Ba$_2$CaSn$_2$Sb$_4$ in C2/m / r2SCAN+rVV10 / elastic stiffness C46 -2.3 GPa
TiRhPdGa in F-43m / r²SCAN (remark: elastically unstable) / elastic stiffness C11 166 GPa / elastic stiffness C12 206 GPa / elastic stiffness C44 77.4 GPa
Hf$_2$Pt$_3$Au$_3$ in R32 / r²SCAN / elastic stiffness C11 273 GPa / elastic stiffness C12 163 GPa / elastic stiffness C13 161 GPa / elastic stiffness C33 284 GPa / elastic stiffness C44 64.5 GPa / elastic stiffness C14 32.0 GPa
U$_2$IrC$_2$ in I4/mmm / r²SCAN / elastic stiffness C11 233 GPa / elastic stiffness C12 172 GPa / elastic stiffness C13 104 GPa / elastic stiffness C33 411 GPa / elastic stiffness C44 44.9 GPa / elastic stiffness C66 87.9 GPa
Ni2GeSi in P21/m / r²SCAN / elastic stiffness C44 92.7 GPa / elastic stiffness C55 130 GPa / elastic stiffness C66 127 GPa / elastic stiffness C15 10.0 GPa / elastic stiffness C25 -0.5 GPa / elastic stiffness C35 -13.9 GPa
Ca3Ga2P4 in C2/c / r²SCAN / elastic stiffness C11 114 GPa / elastic stiffness C12 30.9 GPa / elastic stiffness C13 39.0 GPa / elastic stiffness C22 140 GPa / elastic stiffness C23 34.0 GPa / elastic stiffness C33 92.2 GPa
Y2Ni12Si7 in P-6 / r²SCAN / elastic stiffness C11 256 GPa / elastic stiffness C12 138 GPa / elastic stiffness C13 141 GPa / elastic stiffness C33 251 GPa / elastic stiffness C44 90.1 GPa
SnV$_2$O$_6$ in C2/m / r²SCAN / elastic stiffness C46 8.6 GPa
PbTi$_3$O$_7$ in P2$_1$/m / r²SCAN / elastic stiffness C44 69.7 GPa / elastic stiffness C55 69.3 GPa / elastic stiffness C66 85.1 GPa / elastic stiffness C15 2.4 GPa / elastic stiffness C25 -19.9 GPa / elastic stiffness C35 10.9 GPa
Ba$_6$PtCu in R-3 / r²SCAN / elastic stiffness C15 -0.6 GPa
CaMg5Rh2 in Immm / r²SCAN / elastic stiffness C11 79.1 GPa / elastic stiffness C12 37.2 GPa / elastic stiffness C13 36.8 GPa / elastic stiffness C22 110 GPa / elastic stiffness C23 30.1 GPa / elastic stiffness C33 65.4 GPa
Sr$_2$Pt$_2$Si in C2/c / r²SCAN / elastic stiffness C46 6.3 GPa
Y$_2$PtZn$_{16}$ in R3m / r²SCAN / elastic stiffness C11 176 GPa / elastic stiffness C12 68.8 GPa / elastic stiffness C13 57.8 GPa / elastic stiffness C33 182 GPa / elastic stiffness C44 45.4 GPa / elastic stiffness C14 -3.7 GPa
Sr$_3$Pt$_2$O$_6$ in C2/c / r²SCAN / elastic stiffness C44 49.2 GPa / elastic stiffness C55 60.8 GPa / elastic stiffness C66 47.7 GPa / elastic stiffness C15 -13.8 GPa / elastic stiffness C25 -3.3 GPa / elastic stiffness C35 4.4 GPa
Ca$_4$Mg$_4$Fe$_3$H$_{22}$ in P-43m / r²SCAN / elastic stiffness C11 126 GPa / elastic stiffness C12 35.6 GPa / elastic stiffness C44 49.6 GPa
YSc2Se4 in P2/m / r²SCAN / elastic stiffness C46 10.8 GPa